{"compound": "gaseous Sb(CF3)2⁺", "system": "rearranged, cation of: bis(trifluoromethyl)antimony", "method": "ωB97M-V//ωB97X-D3(BJ)", "ground-state spin multiplicity": 1}
{"compound": "rearranged form of bare C54-TiSi2(001), after adsorbing 7.7 H per nm²", "system": "1.57 nm^2 surface supercell", "method": "r2SCAN+rVV10", "remark": "a rebuilt layer, which a real surface needn't reach", "mean Bader charge before the modification (surface Ti bonded to 1 H of the added atoms) [e]": 1.27, "mean Bader charge after the modification (surface Ti bonded to 1 H of the added atoms) [e]": 1.29, "mean length of the intact back bonds to Si before the modification (surface Ti bonded to 1 H of the added atoms) [Å]": 2.618, "mean length of the intact back bonds to Si after the modification (surface Ti bonded to 1 H of the added atoms) [Å]": 2.698}
{"compound": "gaseous [Mg(OEt)2]2", "method": "PBE0-D3(BJ)", "shortest Mg-O distance (centre to ligand) [Å]": 1.772, "longest Mg-O distance (centre to ligand) [Å]": 1.935, "intrinsic atomic orbital charge on the central Mg [e]": 1.70, "Bader charge on the central Mg [e]": 1.76, "distance between the two central atoms [Å]": 2.865}
{"compound": "rhombohedral YOF", "space_group": "R-3m", "system": "interstitial Cu", "method": "DD-RSH-CAM", "remark": "a lower state may be missing; a further charge may be stable; this method missed its lab check", "lowest stable charge [e]": -1}
{"compound": "amorphous Al2O3 with 7.2 F atoms/nm²", "system": "O atom (bonded to C) of intact adsorbed CO, θ = 0.90 nm⁻²", "method": "HSE06 ΔSCF on r2SCAN+rVV10 geometries", "remark": "not checked against measurements; one small patch, and a learned potential made the glass; the surface is metastable, as it has a lower form; less sure, as electrons probably drifted into a level that the hole pulls down", "core-level O 1s binding-energy shift (relative to O bonded to C in gaseous CO) [eV]": 0.46}
{"compound": "individual Rh atom on the (211) surface of W", "method": "PBEsol", "remark": "the same calculation in r2SCAN+rVV10 missed its lab check on barriers", "hopping diffusion barrier in the easiest direction [eV]": 0.525, "hopping diffusion barrier in the second easiest direction [eV]": 1.591, "barrier for exchange with a surface atom [eV]": 1.937}
{"compound": "ZrB2", "space_group": "P6/mmm, no. 191", "system": "AlB2 prototype, fully relaxed shear in the (10-10)[0001] slip system", "method": "r2SCAN", "remark": "past the peak, where the crystal may have given way", "volume change (at 27.6% shear strain) [%]": 14.9}
{"compound": "4H-SiC", "space_group": "P63mc", "system": "Er on Si's site, 4H polytype, quasi-cubic (k) Si site, charge -1, no free-carrier scattering, 1e20 defects/cm³, averaged over directions", "method": "HSE06 (partly with r2SCAN force constants) + T-matrix and Boltzmann transport", "remark": "the same calculation in r2SCAN missed its lab check on dopants that give free carriers; the defect's scattering is probably a little low; from a small supercell, whose images affect the defect strongly", "lattice thermal conductivity at 300 K (with only the defect's force-constant change) [W/(m K)]": 215}
{"compound": "Ge(110):Cl", "system": "reaction GeH4(g) + Cl* → GeH3* + HCl(g) (exchange with a surface group; the two bonds swap partners) at a surface Ge atom, periodic surface cell, 1.36 nm²", "method": "rev-vdW-DF2//r2SCAN+rVV10", "remark": "not checked against measurements; includes the strain of a crowded layer", "adsorption energy before reaction (negative if bound) [eV]": -0.27, "reaction energy (from the separated reactants to the separated products) [eV]": -0.15}
{"compound": "clean Si(001)-2×1", "system": "band of the wag of SiH2 bonded to two Ge (one mode per cell) at the reacting site after the step SiH2(g) → SiH2* (at the two atoms of one dimer (bare Ge and bare Ge)), 2.4 nm² cell", "method": "PBEsol", "remark": "the product may have lower forms", "harmonic wavenumber [cm-1]": 540}
{"compound": "Si2N2O", "space_group": "Cmc21", "system": "vacancy of O, charge -1, spin 1/2, about C1 symmetry, nucleus: N with 3 Si at 1.71 to 1.83 Å, 3.52 Å from the atom with the most spin", "method": "DD-PBE0 on HSE06 geometries", "isotropic ¹⁴N hyperfine coupling a [MHz]": 31.3, "axial ¹⁴N hyperfine coupling b (A∥ = a + 2b) [MHz]": 1.39, "quadrupole coupling eQVzz/h of ¹⁴N [MHz]": -2.27, "net spin on the atom (in its Voronoi cell) [electrons]": 0.044}
{"compound": "cubic CaF2", "system": "tungsten replacing calcium (WCa)", "method": "r2SCAN with HSE06 band edges", "remark": "a further charge may be stable; the carriers may be the host's own; a charge may not be stable", "highest stable charge [e]": 4}